Calculated properties

- Cd3 S1 Te2 [P3m1, trigonal]: r2SCAN ε_∞ (r2SCAN) 7.12
- Ga1 Li1 Se4 Zn2(110) surface [I-42m, tetragonal], atoms: as cut: band alignment in G0W0 (on r²SCAN's bands) G₀W₀ ionisation potential (IP) 6.59 eV, EA (G0W0) 3.34 eV
- Al1 B2 Ti2 [Cmmm, orthorhombic]: r2SCAN elongation of the Wulff polyhedron 1.05, equilibrium crystal shape (ECS) flatness 1.34, area fraction of the dominant facet family in the Wulff shape 29 %, weighted surface energy γ̄ (Wulff shape) 2.439 J/m², formation energy of a 5 nm nanoparticle -0.602 eV per atom, ECS sphericity 0.94
- S5 Ta1 [Cmcm, orthorhombic]: r²SCAN+rVV10 sliding energy barrier 5.00 meV Å⁻², interlayer sliding barrier (at the harder gap if there are two) 5.00 meV Å⁻²
- Cu1 P1 Se1 Sn1(0001) surface [R3m, rhombohedral]: RPBE surface energy 0.21 J/m²
- MgB7 (magnesium heptaboride) [Imma, orthorhombic]: r2SCAN net magnetization 0.00 μB per atom
- Th31 Zr1 [Pm-3m, cubic]: PBEsol average volume per atom 30.1 Å³/atom
- rock-salt CaTe [Fm-3m]: HSE06+D3 formation enthalpy -1.92 eV per atom [experiment: formation enthalpy -65 kcal/mol (NaCl type, 298 K)]